Calculated properties

crystal & space group & case & method & remark & result \\
\hline
CdMgAgTlSe4 & P-42c & - & HSE06 hybrid DFT & - & calculated minimum direct band gap 0.84 eV; calculated band gap including spin-orbit coupling 0.75 eV \\
Os3WZrY & P63mc & - & r2SCAN meta-GGA & - & density ρ 14.56 g cm⁻³; energy relative to competing phases 52 meV/atom; crystal binding energy relative to isolated atoms 7.34 eV per atom; electronic DOS g(E_F) 0.72 per eV per atom \\
Ga4PdPaSb & P4/mmm & - & r2SCAN meta-GGA & the magnetic order is undecided & largest atomic magnetic moment 0.13 Bohr magnetons; volume magnetization μ_0M 0.00 T; spin polarization ratio at the Fermi energy (absolute value) 0.00 %; energy advantage of parallel spin alignment over the best alternative arrangement -1 meV per magnetic atom \\
Ga5Fe6 & C2/m & (100) slab & r2SCAN meta-GGA & - & surface energy per unit area 1.7 J/m^2 \\